DFT results

We ran GGA-PBE on Na4Li2MnBrCl7 in P42/mmc, no. 131 (pair in the middle configuration) and found that its shortest Br–Br distance is 5.546 Å.

When VMoCo3Ni in C2, no. 5 is calculated with WC, the mean density of states in a window of roughly ±0.4 eV centred on EF is 1.294 states/eV per atom, the spin polarization near the Fermi level is -25.14 % and the largest on-site spin moment is 0.740 μB.